Calculations on Nb8Ru (space group I4/mmm, tetragonal) (uniaxially strained by +1% along [100]) with GFN1-xTB (tight binding) yield a volume of 18.4 Å³ per atom.